Calculations on RhCl(CO)₂ adsorbed on (110)-oriented, Al/Rh-terminated RhAl after prior adsorption of 3.0 CH₃CH(CH₂)CH₃ per nm² (1.01 nm² surface supercell) with RPBE//rev-vdW-DF2 (remark: the same calculation in rev-vdW-DF2 missed its lab check on clean surfaces) yield an E_ads (negative if bound) of -0.83 eV.
With RPBE//rev-vdW-DF2, we obtain for CoCl₂ adsorbed on the Si-terminated CoSi₂(111) surface pre-covered by 6.3 I nm⁻² (1.12 nm² surface supercell) (remark: the same calculation in rev-vdW-DF2 missed its lab check on clean surfaces; the layer rearranges into a lower form than its reference) an E_ads (negative if bound) of -0.92 eV and a change in adsorption energy relative to the clean surface (positive = weaker binding) of 1.45 eV.
Calculations on H₂O adsorbed on the Si-terminated TaSi₂(10-12) surface pre-covered by 11.8 O nm⁻² (1.53 nm² surface supercell) with rev-vdW-DF2 (remark: this method missed its lab check on clean surfaces; the surface itself rearranges; the layer rearranges into a lower form than its reference) yield an E_ads (negative if bound) of -0.87 eV and a change in adsorption energy relative to the clean surface (positive = weaker binding) of -0.44 eV.
With RPBE//rev-vdW-DF2, we obtain for CH₃OH on Rh(211) with 5.6 preadsorbed Cl atoms per nm² (1.07 nm² surface supercell) (remark: the same calculation in rev-vdW-DF2 missed its lab check on clean surfaces) an E_ads (negative if bound) of 0.04 eV and a change in adsorption energy relative to the clean surface (positive = weaker binding) of 0.24 eV.